Calculated properties

HfZr2N3 (P-3m1), (10-10) surface, 8.4 Å film by PET-OMAD-S (machine-learned potential) → γ_surf 2.81 J m-2
Mg4ZnS5 (C2/m), (100) surface, 10.6 Å film by GGA-PBE → γ_surf 1.06 J m-2